First-principles data

HSE06-D3(BJ)//r²SCAN+rVV10 gives the etch step (*Si)2(*SiH)SiH + H2O(g) → (*Si)2(*SiH)Si(OH) + H2(g) (H2O replacing H) on Si(100)-(2×1) surface with every surface dimer terminated by one H per atom (in-plane supercell area: 1.18 nm2) (remark: r2SCAN+rVV10 missed its lab check on barriers) an activation energy E_a, referenced to the adsorbed state of 1.67 eV, an energy of the TS referenced to the separated reactants of 1.45 eV, an energy barrier of the back reaction from the adsorbed products of 2.00 eV and a highest overall barrier between any state and a later state, with the desorption step counted of 1.67 eV. r²SCAN+rVV10 predicts that the reaction C3H9OSi* + H* → C3H10OSi at a full inhibitor layer of hexamethyldisilazane (bound by SiMe3(NHSiMe3) + H* → SiC3H9* + SiC3H11N; 2.7 per nm²) on amorphous Al2O3 with 7.2 OH/nm² (1.11 nm² periodic slab model) (remark: this method missed its lab check on layers' densities and losses; one patch of a glass that a learned potential made; the slab has a lower form) has a barrier height of 0.47 eV, a heat of reaction at the DFT energy level (ΔE), to adsorbed products of 0.30 eV, a reaction energy to the separated products of 1.41 eV and a product desorption energy of 1.11 eV. r²SCAN+rVV10 gives the etch step (*O)3SiH + HF(g) + H2O(g) → (*O)3SiF + H2(g) + H2O(g) (HF replacing H, with H2O as the proton's relay) on α-cristobalite SiO2(101) surface with 4.9 single silanols/nm² (lateral cell size: 1.63 nm²) (remark: this method missed its lab check on barriers) a forward barrier from the adsorbed state of 1.26 eV, a ΔE‡ measured from the separated reactants of -0.11 eV and an energy barrier for the back reaction from the adsorbed product complex of 2.16 eV. RPBE//r²SCAN+rVV10 gives the reaction O-H* + Ru(chd)(CO)3 → O-Ru(CO)3(chd·H)* (Ru(chd)(CO)3 = tricarbonyl(1,3-cyclohexadiene)ruthenium) on H/O/TiN(111) with a full O layer on the next-layer N sites and an H:O ratio of 1:3, H sitting on O (0.93 nm² periodic slab model) (remark: r2SCAN+rVV10 missed its lab check on barriers) an activation energy E_a referenced to the adsorbed state of 2.77 eV and a transition-state energy referenced to the reactants at infinite separation of 3.02 eV.